Simulation summary

hydroxylated wurtzite ZnO(0001), with 5.6 bridging OH per nm², etch step *Zn + *OH + HCl(g) → *Zn-Cl + H2O(g) (HCl turning OH into H2O), 1.08 nm² cell
functional: RPBE//r2SCAN+rVV10
remark: not checked against measurements; the polar slab has an unscreened field
overall reaction energy, separated reactants to separated products: -0.92 eV
minimum ΔE_rxn over the sites sampled (separated reactants → separated products): -1.12 eV
final-state energy before desorption, relative to the separated reactants: -1.57 eV
energy change on desorption of the gaseous product: 0.65 eV

bare Mo(110), reaction SiPh(OMe)3 → C9H13O3Si* + H* (by C-H scission; SiPh(OMe)3 = trimethoxy(phenyl)silane), 1.12 nm² cell
functional: rev-vdW-DF2//r2SCAN+rVV10
remark: not checked against measurements
reaction energy before product desorption, relative to the separated reactants: -4.48 eV

splitting of surface-bound SiCl3OCH(CH3)2 into surface-bound SiCl2OCH(CH3)2 and one chlorine adatom on the silicon/titanium-terminated (131) face of C54 TiSi2 (a-axis shortest, c-axis longest)
functional: r2SCAN+rVV10//rev-vdW-DF2
remark: not checked against measurements
reaction energy E_rxn, non-interacting separate adsorbates: -2.24 eV

W(110) bearing 8.0 terrace F per nm², etch step *WO2F + *F → WO2F2(g) (the W is an adatom, and takes F from the terrace), 1.13 nm^2 surface supercell
functional: r2SCAN+rVV10
remark: not checked against measurements
E_rxn to the isolated products: 4.10 eV
reaction energy excluding product desorption: 0.12 eV
energy change on desorption of the gaseous product: 3.98 eV